Computed values

Within r2SCAN meta-GGA, (In2O3)0.325(SnO2)0.371(SiO2)0.305 glass (remark: a learned potential made the glass) is found to have a static k value of 13.414.
amorphous Ti27La26Nb19Te28 oxide was studied in r2SCAN meta-GGA (remark: a learned potential made the glass), where its static k value equals 23.307.
Within r2SCAN meta-GGA, (HfO2)0.91(SiO2)0.09 glass (remark: a learned potential made the glass) is found to have a static k value of 17.717.
Within r2SCAN meta-GGA, (SiO2)0.581(K2O)0.163(ZnO)0.256 glass (remark: a learned potential made the glass) is found to have a static k value of 6.245.